Simulation summary

Q: What does RPBE//r²SCAN+rVV10 give for the reaction Zr* + 4 F* + H2(g) → ZrHF3(g) + HF(g) at the added Zr atom (originally bonded to 6 F) on β-phase ZrF4(100) with a single added ZrF4 unit (in-plane supercell area: 1.54 nm2) (remark: r2SCAN+rVV10 missed its lab check on which materials etch)?
A: The overall ΔE per removed atom is 1.90 eV.

Task: estimate the RPBE//r²SCAN+rVV10 result for the reaction Al* + 3 F* + 3 Ga(NMe2)3(g) → Al vacancy + Al(NMe2)3(g) + 3 GaF(NMe2)2(g) at a top Al atom (originally bonded to 6 F) on six-coordinate site of α-AlF3(01-12) (in-plane supercell area: 1.92 nm2) (remark: r2SCAN+rVV10 missed its lab check on which materials etch).
Answer: overall ΔE per removed atom 3.98 eV

Task: estimate the r²SCAN+rVV10 result for the reaction Zr* + 4 F* + 4 HBr(g) → ZrBr4(g) + 4 HF(g) at the added Zr atom (originally bonded to 6 F) on β-phase ZrF4(100) with a single added ZrF4 unit (in-plane supercell area: 1.54 nm2) (remark: this method missed its lab check on which materials etch).
Answer: overall ΔE per removed atom 2.73 eV

Q: What does r²SCAN+rVV10 give for the etch reaction ZnF2(s) + H2O(g) → ZnF(OH)(g) + HF(g) of ZnF2 in its bulk form in P42/mnm?
A: The overall ΔE per removed atom is 3.14 eV.